DFT results

r²SCAN on r²SCAN+rVV10 geometries predicts that an unsupported (001) nanosheet of 6 cation layers taken from the θ polymorph of Al<sub>2</sub>O<sub>3</sub> (C2/m) (2×1 slab with H<sub>2</sub>O adsorbed on both sides, 2 per 34 Å² on each, indexed to a 11.8 × 2.9 × 5.6 Å cell) (remark: not checked against measurements) has a relative energy (bulk R-3c corundum plus free H<sub>2</sub>O at 0 K taken as zero) of 12.0 meV per cation and an energy of the crystal that it was cut from relative to the bulk α (corundum, R-3c) phase of 54.6 meV per cation.